Calculated properties

[r²SCAN] Ta impurity at the (11-22) symmetric tilt boundary with [1-100] tilt axis in hexagonal close-packed Ru, one solute atom per 0.95 nm² (remark: this method missed its lab check): energy change on moving the solute from a substitutional site in bulk Ru to the most stable segregation site = -0.34 eV